{"formula": "Si: silicon with 1 B added and 3 Si removed, in charge state −1, structure 716cf3", "xc": "PBEsol", "energy referenced to the starting point [eV]": -1.65}